Simulation summary

In<sub>2</sub>MgSr<sub>3</sub> (P4/mmm, #123), (110) slab, 5.7 Å thick layer by N12 (remark: doubtful: it includes the strain energy of another functional's geometry) => specific surface energy 0.59 J/m^2
Y3AgZn2 (P4/mmm), (110) surface, 10.0 Å film by HSE (remark: doubtful: it includes the strain energy of another functional's geometry) => specific surface energy 1.13 J/m^2
CdO (I4/m, #87), (110) slab, 12.8 Å thick layer by r²SCAN => specific surface energy 0.48 J/m^2; vs measured: CdO (Fm-3m): mean surface energy 0.5 J/m² (rough surface enthalpy from heat of dissolution of powder, heat of solution calorimetry)
Ge<sub>2</sub>LaLi (Pnma, #62), (001) slab, 21.5 Å thick layer by DFT-LDA (remark: doubtful: it includes the strain energy of another functional's geometry) => specific surface energy 1.12 J/m^2